Simulation summary

| Crystal | Symmetry | Theory | Result |
|---|---|---|---|
| VRhIrPt | No. 47 | DFT-r2SCAN | m(V) 0.94 μ_B; m(Rh) -0.17 μ_B; m(Ir) -0.21 μ_B; m(Pt) -0.05 μ_B |
| Sr$_{2}$YNi$_{9}$ | No. 166 | DFT-r2SCAN | m(Sr) -0.04 μ_B; m(Y) -0.07 μ_B |
| Fe(BC4N4)2·2H2O | I-42d | r2SCAN+rVV10 | m(Fe) 3.48 μ_B |
| Tl$_{2}$MnV$_{2}$Te$_{6}$ | No. 12 | r2SCAN+rVV10 | m(Mn) 3.85 μ_B; m(V) 2.09 μ_B |
| CsNa$_{2}$Pu$_{2}$Br$_{7}$ | No. 139 | r2SCAN+rVV10 | m(Pu) 5.48 μ_B |
| Tl$_{5}$Pu$_{3}$O$_{12}$ | No. 189 | r2SCAN+U | m(Pu) 1.69 μ_B |
| MnCoSn4 | I4/m | DFT-r2SCAN | m(Co) 1.06 μ_B |
| Ba$_{2}$EuWO$_{6}$ | No. 148 | DFT-r2SCAN | m(Eu) 6.44 μ_B; m(W) 0.14 μ_B |
| MnFeB | No. 62 | DFT-r2SCAN | m(Mn) 2.83 μ_B; m(Fe) 1.99 μ_B; m(B) -0.24 μ_B |
| CaLaCo$_{4}$As$_{4}$ | No. 123 | DFT-r2SCAN | m(La) 0.04 μ_B; m(Co) 0.95 μ_B |
| NaCrGeSe3 | P21/m | r2SCAN+rVV10 | m(Cr) 2.93 μ_B |
| LiUTiS$_{4}$ | No. 74 | DFT-r2SCAN | m(U) 1.98 μ_B; m(Ti) 0.72 μ_B |
| Sc$_{2}$Co$_{2}$Cu | No. 127 | DFT-r2SCAN | m(Sc) -0.20 μ_B; m(Co) 1.26 μ_B |
| Ba$_{5}$Ni | No. 8 | DFT-r2SCAN | m(Ni) -0.03 μ_B |
| ZrFePt2 | P4/mmm | DFT-r2SCAN | m(Zr) -0.36 μ_B; m(Fe) 2.72 μ_B; m(Pt) 0.05 μ_B |
| V$_{2}$Pd$_{8}$Pt | No. 12 | DFT-r2SCAN | m(V) 1.51 μ_B; m(Pt) -0.09 μ_B |
| Mn$_{2}$InCr$_{3}$Se$_{8}$ | No. 166 | DFT-r2SCAN | m(Mn) 4.25 μ_B; m(In) 0.06 μ_B; m(Cr) 3.05 μ_B |
| FrAmF$_{6}$ | No. 148 | DFT-r2SCAN | m(Am) 3.81 μ_B; m(F) -0.06 μ_B |
| Cr$_{4}$OF$_{11}$ | No. 2 | r2SCAN+U | m(O) -0.38 μ_B |
| Ba$_{3}$Mn$_{2}$ScO$_{9}$ | No. 194 | r2SCAN+U | m(Mn) 2.52 μ_B |
| TiCoNiPt | Pmmm | DFT-r2SCAN | m(Ti) -0.41 μ_B; m(Co) 1.23 μ_B; m(Ni) 0.28 μ_B; m(Pt) 0.09 μ_B |
| ScV2Pt9 | P4/mmm | DFT-r2SCAN | m(V) 1.58 μ_B |
| Li$_{4}$Mn$_{3}$NbS$_{8}$ | No. 166 | DFT-r2SCAN | m(Mn) 4.09 μ_B; m(Nb) 0.40 μ_B |
| Ca$_{2}$NiTe$_{4}$O$_{10}$Cl$_{2}$ | No. 2 | r2SCAN+U | m(Ni) 1.67 μ_B; m(Cl) 0.04 μ_B |